Computed values

Formula & Case & Theory & Remark & Energy of reaction per attached molecule starting from the unfunctionalised substrate and the gas (negative if downhill) [eV] & Bare-surface work function Φ$_{0}$ [eV] \\
\hline
pristine Ta(110) & ordered monolayer of the thiol C11H24S (R-SH → RS* + ½ H2, R = undecyl), molecular coverage 5.21 nm⁻², 2 per periodic cell & BEEF-vdW on rev-vdW-DF2 geometries & not checked against measurements & -2.85 & 5.01 \\